orthorhombic intermetallic Fe2PtPdNi4 in Pmmm by PET-OMat-S (machine-learned potential) -> min. optical phonon freq. at Γ (imag. as negative) 109.0 cm⁻¹
MoSSe, two-dimensional structure, ε_biax = +2% in plane by DFT (PBE) -> min. optical phonon freq. at Γ (imag. as negative) 196.6 cm⁻¹